Computed values

PBE predicts that Ba1 Li4 N2 in I4_1/amd has an energy of formation of -0.42 eV per atom.
r²SCAN+D3(BJ) predicts that a sheet of Ta3NbS8 in P-3m1 (1 layer) has an energy of formation of -1.17 eV per atom.
PBEsol gives wurtzite aluminium phosphide in P6_3mc (remark: doubtful: it includes the strain energy of another functional's geometry) an energy of formation of -0.57 eV per atom. Experimentally, AlP (F-43m) has a formation enthalpy of -160 kJ/mol.
PET-MAD-S 1.6 (machine-learned potential) predicts that CuInSe2 (copper indium diselenide) in Pmn2_1 has an energy of formation of -0.50 eV per atom. When CuInSe2 (I-42d) is measured, the formation enthalpy is -200 kJ/mol, or -0.52 eV/atom.
LDA gives In2 Se1 Te1 in Cm (remark: doubtful: it includes the strain energy of another functional's geometry) an energy of formation of -0.39 eV per atom.
LDA gives O3 S1 Sn2 in R-3m (remark: doubtful: it includes the strain energy of another functional's geometry) an energy of formation of -1.47 eV per atom.
r²SCAN+D3(BJ) gives Ag3 Hg3 Sc1 Zr1 in Pm (remark: doubtful: it includes the strain energy of another functional's geometry) an energy of formation of -0.18 eV per atom.
WC gives SnGeO4 in Pmmm (remark: doubtful: it includes the strain energy of another functional's geometry) an energy of formation of -1.67 eV per atom.
PBE gives Au1 Ca6 Mg1 in C2/m an energy of formation of -0.17 eV per atom.
r²SCAN predicts that Al1 Ga2 In1 O6 in Cm (remark: doubtful: it includes the strain energy of another functional's geometry) has an energy of formation of -2.28 eV per atom.
PBEsol gives Ga2 Zr3 in P4/mbm an energy of formation of -0.59 eV per atom.
r²SCAN gives Hf1 N1 Ti1 in Cmmm (remark: doubtful: it includes the strain energy of another functional's geometry) an energy of formation of -1.39 eV per atom.
MACE-MPA-0 (machine-learned potential) gives Cd3 Mg1 O4 in Amm2 an energy of formation of -1.51 eV per atom.
PBEsol predicts that C6 Nb3 Ta2 W1 in C2/m has an energy of formation of -0.53 eV per atom.
PBEsol gives Sn2GeSi21 in Cm an energy of formation of 0.06 eV per atom.
PBEsol predicts that Ge2 Si2 Ta1 Ti1 in C2 has an energy of formation of -0.50 eV per atom.